Calculated properties

ytterbium-doped wurtzite AlN (33.3% of cation sites), zero stress, single Al$_{32}$Yb$_{16}$N$_{48}$ SQS, monodomain state | r²SCAN+rVV10 (remark: not checked against measurements) | piezoelectric stress constant e33: 2.19 C/m2 | piezoelectric stress constant e31: -0.77 C/m2 | piezoelectric stress constant e15: -0.34 C/m2 | effective thin-film piezoelectric coefficient e$_{31}$,f: -1.99 C/m2
polar o-phase (Pca21) HfO$_2$ containing uncompensated O vacancies at a site concentration of 3.12%, fully relaxed (zero stress), Hf$_{32}$O$_{62}$ supercell, single ferroelectric domain, Voigt axes 1 ∥ long lattice vector and 3 ∥ P counted from fluorite | LDA (remark: not checked against measurements) | piezoelectric stress constant e33: -1.76 C/m2 | piezoelectric stress constant e31: -1.15 C/m2 | piezoelectric stress constant e32: -1.35 C/m2 | piezoelectric stress constant e15: -0.12 C/m2 | piezoelectric stress constant e24: 0.73 C/m2
hexagonal wurtzite AlN with a cation-site Ti fraction of 8.33% and an anion-site C fraction of 8.33%, zero stress, single Al$_{44}$Ti$_4$C$_4$N$_{44}$ SQS, monodomain state | r²SCAN+rVV10 (remark: not checked against measurements) | piezoelectric stress constant e33: 1.77 C/m2 | piezoelectric stress constant e31: -0.61 C/m2 | piezoelectric stress constant e15: -0.25 C/m2 | effective thin-film piezoelectric coefficient e$_{31}$,f: -1.24 C/m2
polar Pca2₁ phase of ZrO$_2$ with 3.12 cat.% Zn and 3.12 cat.% Mo, zero stress, single Zr$_{30}$ZnMoO$_{64}$ SQS, single domain, axis 1 ∥ long axis, axis 3 ∥ P (fluorite reference) | r²SCAN+rVV10 (remark: not checked against measurements) | piezoelectric stress constant e33: -1.93 C/m2 | piezoelectric stress constant e31: -2.56 C/m2 | piezoelectric stress constant e32: -2.27 C/m2 | piezoelectric stress constant e15: -0.34 C/m2 | piezoelectric stress constant e24: 0.73 C/m2
wurtzite BeO with Zn on 4.17% of the cation sites, stress-free, one quasi-random Be46Zn2O48 cell, single domain | HSE06 (remark: not checked against measurements) | piezoelectric stress constant e33: 0.30 C/m2 | piezoelectric stress constant e31: -0.19 C/m2 | piezoelectric stress constant e15: -0.06 C/m2 | effective thin-film piezoelectric coefficient e$_{31}$,f: -0.25 C/m2
polar orthorhombic (Pca21) ZrO2 with Al on 6.25% of the cation sites, Y on 6.25% of the cation sites and compensating vacancies on 3.12% of the O sites, stress-free, one quasi-random Zr28Al2Y2O62 cell, single domain, axis 1 the long one and 3 along the polarization as counted from fluorite | LDA (remark: not checked against measurements; a more distorted form of the stress-free polar phase is lower) | piezoelectric stress constant e33: -2.19 C/m2 | piezoelectric stress constant e31: -1.17 C/m2 | piezoelectric stress constant e32: -1.56 C/m2 | piezoelectric stress constant e15: -0.12 C/m2 | piezoelectric stress constant e24: 0.85 C/m2
polar orthorhombic (Pca21) HfO2 with Sc on 6.25% of the cation sites and W on 3.12% of the cation sites, stress-free, one quasi-random Hf29Sc2WO64 cell, single domain, axis 1 the long one and 3 along the polarization as counted from fluorite | LDA (remark: not checked against measurements) | piezoelectric stress constant e33: -1.49 C/m2 | piezoelectric stress constant e31: -1.45 C/m2 | piezoelectric stress constant e32: -1.41 C/m2 | piezoelectric stress constant e15: -0.20 C/m2 | piezoelectric stress constant e24: 0.71 C/m2
wurtzite AlN with B on 16.7% of the cation sites, (0001) film at +2% biaxial strain, one quasi-random Al40B8N48 cell, single domain | PBEsol (remark: not checked against measurements) | piezoelectric stress constant e33: 1.97 C/m2 | piezoelectric stress constant e31: -0.44 C/m2 | piezoelectric stress constant e15: 0.04 C/m2 | effective thin-film piezoelectric coefficient e$_{31}$,f: -1.14 C/m2
vacancy-compensated Ca-doped Pca2₁ ZrO$_2$, Ca on 3.12% of cation sites and vacancies on 1.56% of O sites, (001) thin film under -3% epitaxial strain, equal biaxial, one Zr$_{31}$CaO$_{63}$ SQS supercell, single-domain, Cartesian 1 along the longest lattice vector of the polar cell, 3 along +P with fluorite as the zero of polarization | r²SCAN+rVV10 (remark: not checked against measurements; functionals disagree widely) | piezoelectric stress constant e33: -0.54 C/m2
Sn-doped, O-deficient polar orthorhombic Pca2_1 HfO$_2$ with Sn on 3.12% of cation sites and uncompensated vacancies on 1.56% of O sites, zero stress, single Hf$_{31}$SnO$_{63}$ SQS, single domain, axis 1 ∥ long axis, axis 3 ∥ P (fluorite reference) | LDA (remark: not checked against measurements) | piezoelectric stress constant e33: -1.39 C/m2 | piezoelectric stress constant e31: -1.32 C/m2 | piezoelectric stress constant e32: -1.47 C/m2 | piezoelectric stress constant e15: -0.19 C/m2 | piezoelectric stress constant e24: 0.70 C/m2
polar Pca2₁ phase of Hf$_{0.5}$Zr$_{0.5}$O$_2$ with 12.5 cat.% C, zero stress, single Hf$_{14}$Zr$_{14}$C$_4$O$_{64}$ SQS, single domain, axis 1 ∥ long axis, axis 3 ∥ P (fluorite reference) | r2SCAN (remark: not checked against measurements; functionals disagree widely) | piezoelectric stress constant e33: -0.38 C/m2
polar Pca2₁ phase of Hf$_{0.5}$Zr$_{0.5}$O$_2$ with 6.25 cat.% Ce, (001) thin film under 0% epitaxial strain, equal biaxial, one Hf$_{15}$Zr$_{15}$Ce$_2$O$_{64}$ SQS supercell, single-domain, Cartesian 1 along the longest lattice vector of the polar cell, 3 along +P with fluorite as the zero of polarization | r²SCAN+rVV10 (remark: not checked against measurements) | piezoelectric stress constant e33: -1.60 C/m2 | piezoelectric stress constant e31: -1.58 C/m2 | piezoelectric stress constant e32: -1.67 C/m2 | piezoelectric stress constant e15: -0.21 C/m2 | piezoelectric stress constant e24: 0.68 C/m2
wurtzite GaN with Yb on 25% of the cation sites, stress-free, one quasi-random Ga36Yb12N48 cell, single domain | HSE06 (remark: not checked against measurements) | piezoelectric stress constant e33: 1.55 C/m2 | piezoelectric stress constant e31: -0.56 C/m2 | piezoelectric stress constant e15: -0.29 C/m2 | effective thin-film piezoelectric coefficient e$_{31}$,f: -1.27 C/m2
vacancy-compensated Co-doped Pca2₁ Hf$_{0.5}$Zr$_{0.5}$O$_2$, Co on 3.12% of cation sites and vacancies on 1.56% of O sites, zero stress, single Zr$_{16}$Hf$_{15}$CoO$_{63}$ SQS, single domain, axis 1 ∥ long axis, axis 3 ∥ P (fluorite reference) | LDA (remark: not checked against measurements; the gap is narrow, which makes responses unsure) | piezoelectric stress constant e33: -1.57 C/m2 | piezoelectric stress constant e31: -1.17 C/m2 | piezoelectric stress constant e32: -1.60 C/m2 | piezoelectric stress constant e15: -0.17 C/m2 | piezoelectric stress constant e24: 0.72 C/m2
polar Pca2₁ orthorhombic Hf$_{0.5}$Zr$_{0.5}$O$_2$, (111) thin film under -1% epitaxial strain, equal biaxial, one Hf$_{16}$Zr$_{16}$O$_{64}$ SQS supercell, single-domain, Cartesian 1 along the longest lattice vector of the polar cell, 3 along +P with fluorite as the zero of polarization | LDA (remark: not checked against measurements) | piezoelectric stress constant e33: -1.81 C/m2 | piezoelectric stress constant e31: -1.09 C/m2 | piezoelectric stress constant e32: -1.56 C/m2 | piezoelectric stress constant e15: -0.14 C/m2 | piezoelectric stress constant e24: 0.75 C/m2
Pca2_1 Hf$_{0.5}$Zr$_{0.5}$O$_2$:Sc with 6.25% Sc on the cation sublattice and 1.56% compensating plus 3.12% uncompensated V_O on the O sublattice, zero stress, single Hf$_{15}$Zr$_{15}$Sc$_2$O$_{61}$ SQS, single domain, axis 1 ∥ long axis, axis 3 ∥ P (fluorite reference) | PBEsol (remark: not checked against measurements) | piezoelectric stress constant e33: -1.59 C/m2 | piezoelectric stress constant e31: -1.24 C/m2 | piezoelectric stress constant e32: -1.43 C/m2 | piezoelectric stress constant e15: -0.19 C/m2 | piezoelectric stress constant e24: 0.67 C/m2
vacancy-compensated Ga-doped Pca2₁ HfO$_2$, Ga on 18.8% of cation sites and vacancies on 4.69% of O sites, zero stress, single Hf$_{26}$Ga$_6$O$_{61}$ SQS, single domain, axis 1 ∥ long axis, axis 3 ∥ P (fluorite reference) | r2SCAN (remark: not checked against measurements) | piezoelectric stress constant e33: -1.39 C/m2 | piezoelectric stress constant e31: -1.26 C/m2 | piezoelectric stress constant e32: -1.06 C/m2 | piezoelectric stress constant e15: -0.13 C/m2 | piezoelectric stress constant e24: 0.41 C/m2
lutetium-doped wurtzite GaN (4.17% of cation sites), zero stress, single Ga$_{46}$Lu$_2$N$_{48}$ SQS, monodomain state | r²SCAN+rVV10 (remark: not checked against measurements) | piezoelectric stress constant e33: 0.87 C/m2 | piezoelectric stress constant e31: -0.45 C/m2 | piezoelectric stress constant e15: -0.31 C/m2 | effective thin-film piezoelectric coefficient e$_{31}$,f: -0.70 C/m2
wurtzite AlN with Mg on 16.7% of the cation sites and Ti on 16.7% of the cation sites, (0001) film at -1% biaxial strain, one quasi-random Al32Mg8Ti8N48 cell, single domain | r2SCAN (remark: not checked against measurements) | piezoelectric stress constant e33: 1.53 C/m2 | piezoelectric stress constant e31: -0.61 C/m2 | piezoelectric stress constant e15: -0.28 C/m2 | effective thin-film piezoelectric coefficient e$_{31}$,f: -1.24 C/m2
wurtzite GaN with Be on 12.5% of the cation sites and Si on 12.5% of the cation sites, stress-free, one quasi-random Ga36Be6Si6N48 cell, single domain | PBEsol (remark: not checked against measurements) | piezoelectric stress constant e33: 0.58 C/m2 | piezoelectric stress constant e31: -0.38 C/m2 | piezoelectric stress constant e15: -0.25 C/m2 | effective thin-film piezoelectric coefficient e$_{31}$,f: -0.52 C/m2
polar Pca2₁ phase of Hf$_{0.5}$Zr$_{0.5}$O$_2$ with 12.5 cat.% Sn, zero stress, single Hf$_{14}$Zr$_{14}$Sn$_4$O$_{64}$ SQS, single domain, axis 1 ∥ long axis, axis 3 ∥ P (fluorite reference) | PBEsol (remark: not checked against measurements) | piezoelectric stress constant e33: -2.04 C/m2 | piezoelectric stress constant e31: -2.72 C/m2 | piezoelectric stress constant e32: -1.90 C/m2 | piezoelectric stress constant e15: -0.38 C/m2 | piezoelectric stress constant e24: 0.51 C/m2
polar Pca2₁ phase of HfO$_2$ with 50 cat.% Zr, zero stress, single Hf$_{16}$Zr$_{16}$O$_{64}$ SQS, single domain, axis 1 ∥ long axis, axis 3 ∥ P (fluorite reference) | r²SCAN+rVV10 (remark: not checked against measurements) | piezoelectric stress constant e33: -1.52 C/m2 | piezoelectric stress constant e31: -1.60 C/m2 | piezoelectric stress constant e32: -1.65 C/m2 | piezoelectric stress constant e15: -0.24 C/m2 | piezoelectric stress constant e24: 0.68 C/m2
wurtzite-type ZnO with sodium substituted on 8.33% and yttrium on 8.33% of the cation sites, zero stress, single Zn$_{40}$Na$_4$Y$_4$O$_{48}$ SQS, monodomain state | PBEsol (remark: not checked against measurements) | piezoelectric stress constant e33: 1.50 C/m2 | piezoelectric stress constant e31: -0.68 C/m2 | piezoelectric stress constant e15: -0.49 C/m2 | effective thin-film piezoelectric coefficient e$_{31}$,f: -1.60 C/m2
vacancy-compensated Sc-doped Pca2₁ HfO$_2$, Sc on 6.25% of cation sites and vacancies on 1.56% of O sites, (001) thin film under +1% epitaxial strain, equal biaxial, one Hf$_{30}$Sc$_2$O$_{63}$ SQS supercell, single-domain, Cartesian 1 along the longest lattice vector of the polar cell, 3 along +P with fluorite as the zero of polarization | r²SCAN+rVV10 (remark: not checked against measurements) | piezoelectric stress constant e33: -1.54 C/m2 | piezoelectric stress constant e31: -1.88 C/m2 | piezoelectric stress constant e32: -1.43 C/m2 | piezoelectric stress constant e15: -0.33 C/m2 | piezoelectric stress constant e24: 0.53 C/m2